First-principles data

* YAlCO [R-3m], (11-20) surface, 6.9 Å film: HSE06 surface energy 1.8 J/m²
* Ga2Al [P4/mmm]: GAM (remark: doubtful: it relaxed to a cell whose proportions differ from the given one's by over 8%) calculated band gap 0.0 eV